Mn4N (tetramanganese nitride) (Pm-3m, cubic), (111) biaxial strain, ε = -1.2% / PBE (remark: doubtful: it includes the strain energy of another functional's geometry) / strain energy Es 16.35 meV/atom